We ran optB86b-vdW on r2SCAN geometries on Ru_B in TaB2 (tantalum diboride) (space group P6/mmm, hexagonal) (remark: not checked against measurements) and found that its dissolution energy of Ru with elemental bulk Ru and B as reference states is 2.26 eV.